First-principles data

Formula, Case, Method, Remark, Result
the reaction CH3C(CH)O* → CH2C(CH)O* + H* on Al/Cu-terminated η2-CuAl(001) (axes b < c < a), -, r2SCAN+rVV10//rev-vdW-DF2, the same calculation in rev-vdW-DF2 missed its lab check, activation barrier from the adsorbed reactant 1.47 eV
reaction Al(N(CH3)2)Cl2* → Al(N(CH3)2)Cl* + Cl* on Al/Cu-terminated θ-CuAl2(101), -, RPBE//rev-vdW-DF2, -, activation barrier from the adsorbed reactant 0.43 eV; energy of the transition state relative to the gas-phase reactant -0.52 eV
the reaction HCOOH* → COOH* + H* on Rh(111) precovered with 2.5 Me-amd per nm², "1.57 nm² cell, Me-amd: N,N'-dimethylacetamidinate", optB88-vdW//rev-vdW-DF2, "the same calculation in rev-vdW-DF2 missed its lab check on clean surfaces' barriers; the barrier may be too high, as the path starts above the reactants' lowest state", activation barrier from the adsorbed reactant 0.47 eV; reverse activation barrier from the separately adsorbed products 1.07 eV
elementary step Ru(acac)2(CO)₂(ads) → Ru(acac)(CO)₂(ads) + acac(ads) on CH₃-precovered Ru(0001) (5.0 CH₃/nm²), "1.59 nm² cell, acac: acetylacetonate", r2SCAN+rVV10//rev-vdW-DF2, the same calculation in rev-vdW-DF2 missed its lab check on clean surfaces' barriers, activation barrier from the adsorbed reactant 1.55 eV
formation of HCOO* and H* from HCOOH* on the Ir(111) slab with EtCp preadsorbed at a surface density of 1.2 nm⁻², 1.61 nm² cell, optB88-vdW//rev-vdW-DF2, the same calculation in rev-vdW-DF2 missed its lab check on clean surfaces' barriers, activation barrier from the adsorbed reactant 0.16 eV; reverse activation barrier from the separately adsorbed products 0.76 eV
reaction Co(acac)2* → Co(acac)* + acac* on Si-terminated CoSi2(111) precovered with 6.1 Co per nm², "1.49 nm² cell, acac: acetylacetonate", r2SCAN+rVV10//rev-vdW-DF2, "the same calculation in rev-vdW-DF2 missed its lab check on clean surfaces' barriers; may include the slab's own magnetism; the barrier may be too high, as the path starts above the reactants' lowest state; may be bound too weakly, as this method favours another spin", activation barrier from the adsorbed reactant 0.56 eV
conversion of adsorbed Mo(acac)3 into adsorbed Mo(CH₃C(O)CC(CH₃)O)(acac)2 plus adsorbed H on Mo(110) covered beforehand with 9.1 O per nm², "1.75 nm² cell, acac: acetylacetonate", rev-vdW-DF2, "this method missed its lab check on clean surfaces' barriers; the barrier may be too high, as the path starts above the reactants' lowest state", "activation barrier from the adsorbed reactant 1.00 eV; energy of the transition state relative to the gas-phase reactant -3.54 eV; energy of the transition state less that on the clean surface, both relative to the gas 2.65 eV"
SiFCH₃* → SiCH₃* + F* on the Ni/Si-terminated NiSi(010) surface (lattice parameters b < a < c), -, r2SCAN+rVV10//rev-vdW-DF2, the same calculation in rev-vdW-DF2 missed its lab check, activation barrier from the adsorbed reactant 0.28 eV